With DFT (r2SCAN), we obtain for TiPd4Cu intermetallic (space group C2/m, no. 12) a mean interband ε2 from 800 to 2500 nm of 36.
Calculations on Ti3Ga7 (space group C2/m) with DFT (r2SCAN) yield a mean interband ε2 from 800 to 2500 nm of 36.
Calculations on ordered W0.375Mo0.625 (space group Pmm2, no. 25) with DFT (r2SCAN) yield a mean interband ε2 from 800 to 2500 nm of 21.
Calculations on La5Ge3C (space group P6_3/mcm, no. 193) with DFT (r2SCAN) yield a mean interband ε2 from 800 to 2500 nm of 21.
Calculations on ordered Sr4As0.5P2.5 (space group I-4, no. 82) with r2SCAN+rVV10 yield a mean interband ε2 from 800 to 2500 nm of 6.7.
With DFT (r2SCAN), we obtain for MgNiBN (space group P4/nmm, no. 129) a mean interband ε2 from 800 to 2500 nm of 13.
With DFT (r2SCAN), we obtain for V4Cr3Pt (space group P4/mmm) a mean interband ε2 from 800 to 2500 nm of 40.
Calculations on palladium zinc arsenide (Pd6Zn2As) (space group P4_2/mnm, no. 136) with DFT (r2SCAN) yield a mean interband ε2 from 800 to 2500 nm of 37.
With DFT (r2SCAN), we obtain for Sc4RuCu2In intermetallic (space group R-3m, no. 166) a mean interband ε2 from 800 to 2500 nm of 32.
Calculations on Zr9Mo4S (space group P63/mmc) with DFT (r2SCAN) yield a mean interband ε2 from 800 to 2500 nm of 50.
With DFT (r2SCAN), we obtain for strontium rhodium silicide (SrRh4Si3) (space group P4/mmm, no. 123) a mean interband ε2 from 800 to 2500 nm of 28.
Calculations on ordered ZrIn0.8Ga0.2 (space group P4/mmm, no. 123) with DFT (r2SCAN) yield a mean interband ε2 from 800 to 2500 nm of 22.